We ran DFT-r2SCAN on Ti4CuGa (Cmmm) and found that its interband ε2 (0.5 eV) is 23, its interband ε2 (0.75 eV) is 21, its interband ε2 (1 eV) is 30, its interband ε2 (1.25 eV) is 28, its interband ε2 (1.5 eV) is 28 and its interband ε2 (2 eV) is 25.